{"formula": "interstitial H in amorphous Sn-Zn oxide (Sn:Zn = 1:2)", "xc": "DFT (r2SCAN)", "remark": "a learned potential made the glass; not checked against measurements; the RPA puts such levels lower in energy; some of its traps are shallow in r2SCAN, and may ionise in a larger cell", "inter-sample standard deviation of the +1/-1 thermodynamic charge transition level, between the lowest-energy sites of each charge state [eV]": 0.21}
{"formula": "interstitial hydrogen in amorphous indium magnesium oxide (In:Mg = 5:1)", "xc": "DD-PBE0", "remark": "a learned potential made the glass; not checked against measurements; some of its traps are shallow in r2SCAN, and may ionise in a larger cell", "inter-sample standard deviation of the +1/-1 thermodynamic charge transition level, between the lowest-energy sites of each charge state [eV]": 0.13}
{"formula": "H_i defect in amorphous In-Sn-Zn oxide, cation ratio In:Sn:Zn = 4:1:1", "xc": "HSE06 (relaxed in HSE06)", "remark": "a learned potential made the glass; not checked against measurements; the RPA puts such levels lower in energy", "s.d. across samples of the charge transition level (CTL) for +1/-1 (each charge at its own lowest-energy site, hydride-only data for charge -1) [eV]": 0.11}